1. PuIn3 in Pm-3m: r2SCAN closest Pu–In contact distance 3.29 Å
2. Ca2Zn4AlSi3 in P-4m2, No. 115: r2SCAN closest Zn–Si contact distance 2.38 Å, closest Zn–Al contact distance 2.55 Å, closest Ca–Si contact distance 3.12 Å